First-principles data

methylated amorphous SiO2 (a model of SiOCH), with 2.8 Si-CH3 and 1.4 OH per nm², reaction O-H* + Hf(NMe2)4 → O-Hf(NMe2)3* + HNMe2 (Hf(NMe2)4 = tetrakis(dimethylamido)hafnium) at a full inhibitor layer of acetic acid (bound by AcOH + OH* → C2H3O2* + H2O; 0.7 per nm²), 1.45 nm² cell, gas at 10 Pa; transition-state theory on HSE06-D3(BJ)//r2SCAN+rVV10 (remark: not checked against measurements; one patch of a glass that a learned potential made; the slab may have a lower form; with estimated vibrations); Arrhenius activation energy of the gaseous product's desorption step, 250 °C: 0.52 eV; base-10 logarithm of the product desorption rate constant in s⁻¹ at 250 °C: 12.7
a-HfO2 with a surface OH coverage of 6.7 per nm², reaction O-H* + MoCl5 → O-MoCl4* + HCl, 1.19 nm² surface unit cell, gas-phase pressure of 10 Pa; transition-state theory on ωB97M-V//r2SCAN+rVV10 (remark: not checked against measurements; one patch of a glass that a learned potential made; other bonds change too; with estimated vibrations); Arrhenius activation energy of the gaseous product's desorption step, 250 °C: 0.47 eV; base-10 logarithm of the product desorption rate constant in s⁻¹ at 250 °C: 12.3